Computed values

| formula | method | remark | result |
|---|---|---|---|
| ruthenium diffusion along the Σ9 (114)[1-10] symmetric tilt grain boundary in bcc Mo | RPBE | the same calculation in r2SCAN missed its lab check | E(substitutional Ru) − E(most stable Ru state there) 0.00 eV; relative energy of the substitutional Ru–vacancy pair on Mo sites, referenced to the most stable Ru state there 1.48 eV; ΔE of the Ru interstitial or interstitialcy vs. the most stable Ru configuration there 0.85 eV |
| Ru transport along the Σ5 (001) twist grain boundary in fcc Rh | DFT (PBEsol) | the same calculation in r2SCAN missed its lab check | E(substitutional Ru) − E(most stable Ru state there) 0.00 eV; relative energy of the substitutional Ru–vacancy pair on Rh sites, referenced to the most stable Ru state there 1.49 eV; ΔE of the Ru interstitial or interstitialcy vs. the most stable Ru configuration there 1.81 eV |